pyrite-type NiAs2 (Pa-3), r2SCAN structure
functional: PBEsol
product ρλ of resistivity and mean free path (constant mean free path): 27.8 ×10⁻¹⁶ Ω m²

Y3Ni6Ga2 (Im-3m), r2SCAN structure
functional: LAK
product ρλ of resistivity and mean free path (constant mean free path): 26.4 ×10⁻¹⁶ Ω m²